Simulation summary

1. reaction ScCpCl* → Sc(Cp)* + Cl* on Sc/Si-terminated ScSi(010) (axes c < a < b): harmonic transition-state theory on rev-vdW-DF2 (remark: this method missed its lab check on barriers; the program warned about an electronic state) 200 °C forward rate constant, log10(k/s⁻¹) 3.7, 300 °C forward rate constant, log10(k/s⁻¹) 5.4, 400 °C forward rate constant, log10(k/s⁻¹) 6.5, log10 of the backward rate constant in site⁻¹ s⁻¹ at 300 °C and unit coverages 11.9
2. polar orthorhombic (Pca21) Hf0.5Zr0.5O2 with N on 1.56% of the anion sites and F on 1.56% of the anion sites, stress-free, one quasi-random Hf16Zr16O62NF cell: LDA ε_r^S (static, mean) 22.5, clamped static relative permittivity along a (long axis) 20.0, ε_22(0), electronic plus ionic, at fixed strain 24.5, static relative permittivity ε_r along the polar c-axis at constant strain 23.1
3. bare TiN(100), tricarbonyl(trimethylenemethane)ruthenium adsorbed on a full inhibitor layer of benzotriazole (bound by benzotriazole → C6H4N3* + ½ H2; 5.0 per nm²), 1.78 nm² cell, gas at 10 Pa: transition-state theory on rev-vdW-DF2//r²SCAN+rVV10 (remark: not checked against measurements; with estimated vibrations) log10 θ_eq of the intact molecule at 250 °C, neglecting reactions -11.5
4. rutile TiO2, Cu on the Ti site (Cu_Ti), charge -1, spin 1, about D2h symmetry, nucleus: Ti with 6 O at 1.92 to 2.04 Å, 3.52 Å from the atom with the most spin, mean of 4 alike: DD-PBE0 on HSE06 geometries (remark: not checked against measurements) quadrupole coupling constant eQV_zz/h for titanium-47 -15.0 MHz
5. potassium–gold neutral-atom pair in isolation, lowest electronic state found, relative to the separate atoms: scalar-relativistic ωB97M-V (remark: not checked against measurements) V(r = 2.2 Å) -0.810 eV, V(r = 2.4 Å) -1.761 eV
6. gas-phase reaction P(OiPr)3 + NH3 → P(NH2)(OiPr)2 + iPrOH: r²SCAN-D4//PBE0-D3(BJ) (remark: not checked against measurements; the barrier from the reactants' complex may be much higher) enthalpy of activation, ΔH‡, at T = 298 K for a single step, with separated reactants as the zero of enthalpy 197.6 kJ mol⁻¹
7. wurtzite AlN with Sc on 16.7% of the cation sites, stress-free, one quasi-random Al40Sc8N48 cell, uniform polarization reversal through the layered hexagonal structure: r²SCAN+rVV10 transition-state volume per cation 20.78 Å^3, transition-state c/a ratio 1.297, calculated bandgap energy (at the transition state) 2.64 eV
8. oxidation of the Si–Ge bond in the SiGe cluster model Si(GeH3)3-GeH3 by H2O2 in aqueous solution, 3 further explicit waters, etchant at 1 mol/L, multistep oxidation: PBE0-D3(BJ)/SMD//B3LYP-D4 (remark: this method missed its lab check) free energy of the pre-reaction complex with respect to the isolated reactants at 25 °C 29.3 kJ mol⁻¹, ΔG‡(TS1) relative to separated reactants (Si–O formation + 2 H transfers, 25 °C) 106.6 kJ mol⁻¹, ΔG(separated reactants → intermediate adduct) at 25 °C 107.0 kJ mol⁻¹, TS2 free energy at 25 °C referenced to infinitely separated reactants (Ge-O bond making, Si-Ge and O-O bond breaking) 128.7 kJ mol⁻¹, Gibbs free energy of the product complex relative to the separated reactants at 25 °C -361.9 kJ mol⁻¹
9. SiO2 on a Si(111) substrate, Si dangling bond (backed by three Si, a centre of the Pb family) near the interface, 0.9 Å into the Si from interface 2, Fermi level at the VBM of Si, against H2 molecules: r²SCAN (remark: one site in one model; not checked against measurements) defect formation energy with the hydrogen-passivated site as the starting structure, charge +1 1.29 eV, defect formation energy with the hydrogen-passivated site as the starting structure, charge 0 1.14 eV, defect formation energy with the hydrogen-passivated site as the starting structure, charge -1 1.82 eV
10. a-In–Ga–Zn–O with cation ratio In:Ga:Zn = 1:3:6, O atom (neighbours Zn at 1.91 Å (which has 3 O), Zn at 2.00 Å (5 O), Zn at 2.01 Å (3 O), Zn at 2.14 Å (4 O); 2.72 Å from the defect) at an O vacancy holding two H (charge 0; as two H on metals; the missing O was bonded to 1 In, 1 Ga and 2 Zn; nearest metals Ga at 1.8 Å, Zn at 1.8 Å, Zn at 2.5 Å, In at 2.9 Å and Zn at 3.5 Å): LAK on r²SCAN geometries (remark: such values missed their lab check; a learned potential made the glass; includes a lasting rearrangement of the glass) ¹⁷O quadrupolar coupling constant C_Q -2.79 MHz, η (EFG) 0.33
11. YCu2Si2 (space group I4/mmm, #139), r2SCAN structure: r²SCAN + Boltzmann transport with a constant relaxation time (remark: this method missed its lab check on Hall coefficients for a constant mean free path) weak-field ordinary Hall coefficient at 295 K with the magnetic field along the a axis 1.84 ×10⁻¹⁰ m³/C, 295 K low-field ordinary Hall coefficient (B along c, electrons negative, holes positive) 0.899 ×10⁻¹⁰ m³/C, ordinary Hall coefficient R_0 in the weak-field limit at 295 K, averaged over directions (negative for electron-like carriers) 1.53 ×10⁻¹⁰ m³/C
12. N on O's site in amorphous InGaZnO4, at an O site originally bonded to Ga at 1.83 Å, Zn at 1.93 Å, Zn at 1.96 Å, Fermi level at the conduction band minimum, against ½N2 and ½O2: HISS (remark: a learned potential made the glass; not checked against measurements, and a related check on crystals missed; one site in one model) formation energy in charge state -1 3.61 eV
13. SiMe3(NHSiMe3) adsorbed on bare Si0.5Ge0.5(100), with buckled dimers (p(2×2)), coverage 0.82 per nm², intact: RPBE-D3//r²SCAN+rVV10 (remark: the same calculation in r2SCAN+rVV10 missed its lab check; one random arrangement of the alloy) electronic adsorption energy ΔE_ads, exothermic negative -0.59 eV
14. diamond cubic Si (space group Fd-3m), Zn on Si's site next to interstitial O, in its lowest form at each charge: DD-r²SCAN (remark: the pair may not be bound) relaxation volume for q = -2, E_F at the VBM 12.1 Å^3, relaxation volume in charge state -2 with the Fermi level at the conduction band minimum 17.6 Å^3, minimum dE_f/dε over defect orientations for biaxial tensile strain in the (001) plane, q = -2, E_F at the VBM -98 meV/%, (dE_f/dε_∥)_max over orientations, (001) biaxial strain, tension positive, q = -2, E_F = E_VBM -88 meV/%, lowest slope of formation energy vs. tensile strain among defect orientations, uniaxial stress along [110], charge -2, Fermi level at the valence band maximum -96 meV/%, maximum strain derivative of the defect formation energy over orientations, uniaxial tension along [110], charge state -2, Fermi level at the VBM 4 meV/%
15. Al on Hf's site in a stack of amorphous HfO2 between W(110) electrodes with 6.2 more O per nm², 9.3 Å from the electrode's outer plane at interface 2, in the amorphous HfO2, at a site bonded to 7 O, 8.8×10¹³ per cm²: LAK (remark: one site in one model) stable charge state for E_F at the electrode Fermi level -1 e, change in the electrode's Bader electron count caused by the defect -0.40, Bader charge of the Al atom 2.58 e
16. gas-phase dissociation SnH3(SiMe3) → SnH3 + SiMe3: B2GP-PLYP-D3(BJ)//ωB97X-D3(BJ) (remark: not checked against measurements) bond dissociation energy D_0 2.99 eV
17. O vacancy in the vicinity of the a-In2O3/a-HfO2 interface, 2.0 Å into the amorphous HfO2 from interface 1, total charge 0, reaction: the O vacancy + H2 → 2 H on its cations: r²SCAN + transition-state theory with a kT/h prefactor (remark: one path at one site in one model; the H2 is bound to the site; a lower spin state wasn't relaxed; not checked against measurements) log10 of the reverse-reaction rate per second with zero-point vibrational energy correction, 125 °C -0.6, log10 of the reverse-reaction rate per second with zero-point vibrational energy correction, 400 °C 5.2
18. short-circuited LaNiO3(001)/HfO2(001)/LaNiO3(001) capacitor with a polar Pca2_1 film and NiO2-terminated electrodes, 8 cation planes thick, cubic perovskite LaNiO3 strained to fit the film, abrupt single-domain model, polarization counted from cubic fluorite, at the interface that the polarization points toward: r²SCAN+rVV10 (remark: not checked against measurements; the electrode is strained by up to 6.6%; an electrode reconstructed) density of atomic contacts across the interface between film-side Hf and electrode-side Ni 22.9 per nm², shortest contact distance between film Hf and electrode Ni atoms 2.89 Å, mean interfacial bond length between film Hf and electrode Ni 3.08 Å, density of atomic contacts across the interface between film-side Hf and electrode-side La 7.6 per nm², shortest contact distance between film Hf and electrode La atoms 4.11 Å, mean interfacial bond length between film Hf and electrode La 4.12 Å
19. diamond-cubic Ge (space group Fd-3m, #227), O on a lattice site (O_Ge), in its lowest form at each charge: DD-r²SCAN trap level E_t − E_v (0/−) 0.25 eV, pressure coefficient of the (0/-1) transition level relative to the valence band maximum 14 meV/GPa, d[E_C − ε(0/-1)]/dP 34 meV/GPa; vs experimental value: Ge (Fd-3m): defect level above the valence band 0.3 eV (for O, acceptor (0/-), substitutional)
20. hcp Ru (space group P63/mmc, #194), Mg on a lattice site (Mg_Ru): RPBE (remark: the same calculation in PBEsol missed its lab check) minimum principal component of the elastic dipole tensor (positive = expansive) 3.9 eV, P_2, elastic dipole tensor eigenvalue with P_1 ≤ P_2 ≤ P_3 (positive for expansion) 3.9 eV, largest principal value of the elastic dipole tensor (positive for lattice expansion) 8.2 eV
21. YF3 (010), reaction YH2* + F* → Y vacancy + YH2F(g) at a top Y atom (originally bonded to 8 F), 1.66 nm² cell: RPBE//r²SCAN+rVV10 (remark: not checked against measurements) energy change on desorption of the etch product 4.16 eV
22. Cu2O(100) with 5.6 bridging OH/nm² (model of native copper oxide), reaction O-H* + SiMe3(NMe2) → O-SiMe3* + HNMe2 (SiMe3(NMe2) = (dimethylamino)trimethylsilane), 1.43 nm² cell, gas at 10 Pa: transition-state theory on rev-vdW-DF2//r²SCAN+rVV10 (remark: not checked against measurements) Arrhenius activation energy for desorption of the gaseous product at 250 °C 0.53 eV, 250 °C desorption rate constant of the gaseous product, as log10(k/s⁻¹) 11.7
23. gallium zinc oxide (amorphous, 5 Ga per 1 Zn), O atom (neighbours Ga at 1.82 Å (which has 4 O), Ga at 1.87 Å (4 O), Ga at 2.00 Å (4 O); 2.22 Å from the defect) at an O vacancy (charge +1; the missing O was bonded to 2 Ga and 1 Zn; nearest metals Ga at 1.8 Å, Ga at 2.1 Å, Zn at 2.4 Å, Ga at 2.8 Å and Ga at 3.2 Å): HSE06 on r²SCAN geometries (remark: a learned potential made the glass; this form is never the stable one in HSE06) l = 0 component of the spin population in the atom's PAW augmentation sphere 0.012 electrons, p-electron spin moment of the atom within its PAW sphere 0.055 electrons
24. bond-breaking step that turns adsorbed AlHI into adsorbed AlI plus hydrogen adatom on Al/Sc-terminated Al3Sc(111): rev-vdW-DF2 (remark: this method missed its lab check; no saddle, as the path falls straight to the products) top of the proposed energy profile, referenced to the adsorbed reactant 0.41 eV
25. P42/nmc tetragonal HfO2 containing 6.25% lanthanum and 6.25% niobium on the metal sites, clamped to the polar phase's (001) plane at 0% biaxial strain, in its own lowest orientation, one quasi-random Hf28La2Nb2O64 cell: r²SCAN+rVV10 (remark: not checked against measurements; the tetragonal cell is distorted, and is tetragonal only on average) mean optical dielectric constant 4.81
26. bare RuAl(110) surface, surface Al atom (bonded to 6 Ru and 4 Al, and to Ta of the adsorbate; level with the adsorbate-free surface's top heavy atom) beside intact adsorbed TaF5, coverage 1.00 per nm²: RPBE ΔSCF on r²SCAN+rVV10 geometries (remark: its lab check passed, but had no case like this; its calibration, in a metal, may not carry over) Al 2p3/2 BE (vs. E_F, one-point calibration to experiment) 71.90 eV
27. the aqueous conversion of [Ga(C2H8N2)(H2O)4]³⁺ (octahedral, singlet, ligand bound by 2 amine N) to [Ga(C2H9N2)(OH)(H2O)4]³⁺ (octahedral, singlet, ligand bound by 1 amine N, protonated at amine N), balanced by liquid water; ligand, in any protonation state: ethylenediamine: PBE0-D3(BJ)/SMD//B3LYP-D4 with no outer waters (remark: not checked against measurements) standard ΔG at 25 °C 8.3 kJ mol⁻¹
28. H loss from cyclo[CH2CH2CH2CHCH]* to the surface, giving cyclo[CH2CH2CHCHCH]* + H*, on Cu(111): optB88-vdW//rev-vdW-DF2 (remark: not checked against measurements) reaction energy with each species adsorbed separately 0.75 eV
29. iPrOH adsorbed on amorphous Al2O3 with 7.2 F per nm², coverage 0.90 per nm², intact: rev-vdW-DF2//r²SCAN+rVV10 (remark: not checked against measurements; one small patch, and a learned potential made the glass; the surface is metastable, as it has a lower form) electronic adsorption energy ΔE_ads, exothermic negative -1.62 eV
30. [Sn(HO2)(OH)4(H2O)]- in aqueous media, octahedral, singlet, ligand bound by 1 O, protonated at O; ligand, in any protonation state: peroxide: B3LYP-D4/C-PCM with 12 explicit outer waters average Sn–O(ligand) bond length 2.149 Å, mean Sn–O(hydroxo) distance 2.065 Å, Sn–water bond distance (avg.) 2.200 Å, hydrogen-bond number N_HB (donor: solute, acceptor: outer waters) 6, number of H-bonds accepted from outer-shell waters 10
31. a shorted capacitor of polar (Pca21) Hf0.5Zr0.5O2 (111) between Ru(0001) electrodes, 6 cation planes thick, ordered alloy, hcp Ru strained to fit the film, abrupt single-domain model, polarization counted from cubic fluorite, with 1/2 N added for each outermost cation at its top interface, polarized toward the top interface: r²SCAN+rVV10 (remark: not checked against measurements) out-of-plane polarization at the film center normalized to the bulk value 116 %
32. gas-phase dissociative electron attachment e⁻ + SiF2(NHMe) → SiF2 + NHMe⁻: PBE0-D3(BJ)//ωB97X-D3(BJ) (remark: not checked against measurements) thermochemical threshold at 0 K 2.09 eV